Computed values

compound & symmetry & method & result \\
\hline
demicheleite-(I) (BiSI) & - & derived from perturbation theory for the dielectric response (r²SCAN) & maximum principal refractive index n$_{max}$ 3.30; mean Born effective charge Z* of bismuth 5.03 e \\
zircon-type ScPO$_4$ & No. 141 & derived from perturbation theory for the dielectric response (r²SCAN) & maximum principal refractive index n$_{max}$ 1.97; largest principal Born effective charge of Sc 4.11 e \\
NbICl$_4$ & No. 15 & derived from perturbation theory for the dielectric response (r²SCAN) & maximum principal refractive index n$_{max}$ 2.52; largest principal Born effective charge of Nb 8.07 e \\
ZrP$_2$O$_6$F$_2$ & No. 164 & derived from perturbation theory for the dielectric response (r²SCAN) & maximum principal refractive index n$_{max}$ 1.69; largest principal Born effective charge of Zr 6.15 e \\